1. Mg16Ge10Si6AsN31 (P1): DFT-r2SCAN G 94 GPa, Young's modulus 237 GPa
2. Li$_2$Al$_2$GeTe$_6$ (I$\bar{4}$2d): r2SCAN+rVV10 E$_{form}$ -0.57 eV atom⁻¹
3. cubic YHO (F$\bar{4}$3m): DFT-HSE06 calculated minimum direct band gap 5.46 eV
4. Zn$_2$P$_2$Se$_6$ (C2/m): vdW-DF3-opt2 E$_{form}$ -0.27 eV atom⁻¹
5. α-Zn$_3$V$_2$O$_8$: DFT-r2SCAN net magnetic moment μ 0.00 Bohr magnetons per atom
6. Mg$_5$Pt$_{11}$Ge$_2$ (P4/mmm): DFT-r2SCAN E$_{form}$ -0.67 eV atom⁻¹
7. LiSr2Zn2GaN4 (C2/m): DFT-r2SCAN B$_0$ 113 GPa
8. Mg$_2$WMoN$_4$ (P$\bar{6}$m2): DFT-HSE06 calculated minimum direct band gap 2.29 eV
9. rocksalt NbC (Fm$\bar{3}$m): r2SCAN, harmonic r2SCAN frequency of the lowest optical mode at Γ (negative values denote imaginary frequencies) 512 cm^-1, ω$_{max}$(Γ) (r2SCAN, no LO-TO splitting) 512 cm^-1, ω$_{min}$ at cell-doubling q-points (r2SCAN, negative if imaginary) 87 cm^-1, r2SCAN most negative phonon frequency (0 if no imaginary modes) 0 cm^-1, r²SCAN maximum phonon frequency ω$_{max}$ 649 cm^-1, r2SCAN phonon frequency averaged over all modes 376 cm^-1 [experiment: zone-centre TO phonon 17 THz (zone-centre optical mode, TO and LO not distinguished)]
10. CuCrO$_4$ (Cmcm): r2SCAN+rVV10 calculated band gap 0.62 eV
11. simple cubic Sn: r2SCAN+rVV10 net magnetic moment μ 0.00 Bohr magnetons per atom
12. MoTeO6 (R-3): r2SCAN+U E$_{form}$ -1.42 eV atom⁻¹